Computed values

## Sn₂Cu₃Ni₃ (Pm), under an applied pressure of 3 GPa
LDA (VWN) results
density of states within about 0.2 eV of the Fermi level: 0.506 states/eV per atom

## La2TiMnO6 (Fm-3m)
MS2 results
density of states within about 0.2 eV of the Fermi level: 0.284 states/eV per atom
spin polarisation near the Fermi level: -96.35 %
largest spin moment on one atom: 1.365 μB

## T′-CuLa₂O₄, uniaxially strained by +3.6% along [110], zero transverse strain
PBEsol results
remark: doubtful
density of states within about 0.2 eV of the Fermi level: 0.139 states/eV per atom
uniaxial stress, positive in tension: 9.857 GPa

## Ru₂SrBaO₆ (Amm2), uniaxially strained by +1.5% along [100], zero transverse strain
PBE results
density of states within about 0.2 eV of the Fermi level: 0.640 states/eV per atom
spin polarisation near the Fermi level: -7.30 %
largest spin moment on one atom: 0.266 μB
energy relative to the unstrained cell: 2.848 meV/atom
uniaxial stress, positive in tension: 4.577 GPa

## Ni₂ThSi₂ (I4/mmm)
PBEsol results
density of states within about 0.2 eV of the Fermi level: 0.567 states/eV per atom
shear modulus (Hill average): 80.34 GPa
Young's modulus (Hill average): 207.3 GPa
elastic constant C11: 275.0 GPa
elastic constant C12: 103.6 GPa
elastic constant C13: 119.4 GPa

## AlBSb2 (C2/m)
PBE results
density of states within about 0.2 eV of the Fermi level: 0.118 states/eV per atom

## rocksalt GaP
r²SCAN results
density of states within about 0.2 eV of the Fermi level: 0.513 states/eV per atom
mean Fermi velocity: 8.088 10⁵ m/s

## Sc2CuSiN4 (P-6m2)
PBE results
density of states within about 0.2 eV of the Fermi level: 0.481 states/eV per atom

## NaCu2 (Fd-3m)
optB88-vdW results
density of states within about 0.2 eV of the Fermi level: 0.275 states/eV per atom
shear modulus (Hill average): 36.93 GPa
Young's modulus (Hill average): 93.76 GPa
elastic constant C11: 107.8 GPa
elastic constant C12: 47.80 GPa
elastic constant C44: 42.42 GPa

## PdK₂Br₄ (I4/mmm)
PBE results
remark: doubtful
density of states within about 0.2 eV of the Fermi level: 0.215 states/eV per atom

## NiZnN2Cl2 (Amm2), at 6 GPa
PBE results
remark: doubtful: the average over energy may be far from the value at the Fermi level itself, and can even change the other way
density of states within about 0.2 eV of the Fermi level: 0.408 states/eV per atom

## SnAs₂Se₄ (I-4m2)
TPSS results
remark: doubtful
density of states within about 0.2 eV of the Fermi level: 0.264 states/eV per atom

## Hf₂CSi (R-3m)
LAK results
density of states within about 0.2 eV of the Fermi level: 0.338 states/eV per atom
mean Fermi velocity: 6.306 10⁵ m/s

## Al₄Sr (I4/mmm), uniaxially strained by +3% along [001], zero transverse strain
PBE results
remark: doubtful
density of states within about 0.2 eV of the Fermi level: 0.262 states/eV per atom

## gamma-TiH (P4₂/mmc), (001) in-plane biaxial strain of +1.5%
PW91 results
density of states within about 0.2 eV of the Fermi level: 0.599 states/eV per atom
mean Fermi velocity: 2.463 10⁵ m/s
mean in-plane stress, positive in tension: 2.598 GPa

## NiPtCoFe (Pmmm)
rSCAN results
density of states within about 0.2 eV of the Fermi level: 0.486 states/eV per atom
spin polarisation near the Fermi level: -39.91 %
largest spin moment on one atom: 3.120 μB

## NiCoO₄, free-standing 2D crystal, -2% uniaxial strain along the shortest lattice vector
PBE results
density of states within about 0.2 eV of the Fermi level: 0.422 states/eV per atom
spin polarisation near the Fermi level: -95.88 %
largest spin moment on one atom: 0.751 μB

## RuPt4 (I4/mmm), -1.5% biaxial strain in the (001) plane
PBE results
remark: doubtful
density of states within about 0.2 eV of the Fermi level: 1.210 states/eV per atom
energy relative to the unstrained cell: 7.919 meV/atom

## TiSe₂ (P-3m1), same cell size and shape as SnSe₂
PBEsol results
remark: doubtful
density of states within about 0.2 eV of the Fermi level: 0.306 states/eV per atom

## Ta₆CN₂ (P312), (10-10) in-plane biaxial strain of -1.6%
BLYP results
density of states within about 0.2 eV of the Fermi level: 0.314 states/eV per atom
energy relative to the unstrained cell: 11.26 meV/atom
mean in-plane stress, positive in tension: -8.277 GPa

## WNbS₄, free-standing 2D crystal, in-plane ε_xx = ε_yy = +4%
rSCAN results
density of states within about 0.2 eV of the Fermi level: 0.355 states/eV per atom

## ZrTi3Si3Ge (Pm), +1.5% biaxial strain in the (010) plane
r²SCAN results
density of states within about 0.2 eV of the Fermi level: 0.291 states/eV per atom

## HfWCGe (R3m), on the lattice of HfWCSi
PBEsol results
density of states within about 0.2 eV of the Fermi level: 0.361 states/eV per atom
mean Fermi velocity: 4.346 10⁵ m/s

## PdSrO₂ (P4/mmm)
PBEsol results
density of states within about 0.2 eV of the Fermi level: 0.518 states/eV per atom
mean Fermi velocity: 2.545 10⁵ m/s

## WVS₃Se (P3m1), same cell size and shape as TaWS₃Se
LDA results
density of states within about 0.2 eV of the Fermi level: 0.563 states/eV per atom
largest spin moment on one atom: 0.000 μB
spin polarisation near the Fermi level: -32.94 %

## GaAlAs₂ (P-3m1)
PBEsol results
density of states within about 0.2 eV of the Fermi level: 0.442 states/eV per atom

## VHgPb₃P₄ (P-43m), under an applied pressure of 8 GPa
PBEsol results
remark: doubtful
density of states within about 0.2 eV of the Fermi level: 0.507 states/eV per atom

## RhCu3 (Cmme), on the lattice of CoCu3
PBEsol results
density of states within about 0.2 eV of the Fermi level: 0.644 states/eV per atom

## CuCoTi₂ (P4/mmm), +2% [100] uniaxial strain
r²SCAN results
density of states within about 0.2 eV of the Fermi level: 1.067 states/eV per atom
mean Fermi velocity: 2.529 10⁵ m/s
energy relative to the unstrained cell: 2.499 meV/atom
uniaxial stress, positive in tension: 2.842 GPa

## Pb₂Fe₃Mn₃ (P-6m2), same cell size and shape as Mn₃Fe₃Sn₂
PBEsol results
density of states within about 0.2 eV of the Fermi level: 0.736 states/eV per atom
spin polarisation near the Fermi level: 35.98 %
largest spin moment on one atom: 1.860 μB

## TlRbYb₂S₂Se₂ (R3m), (0001) in-plane biaxial strain of -3.6%
RPBE results
remark: doubtful
density of states within about 0.2 eV of the Fermi level: 0.706 states/eV per atom

## TaTi₄CN₄ (Imm2)
r²SCAN results
density of states within about 0.2 eV of the Fermi level: 0.402 states/eV per atom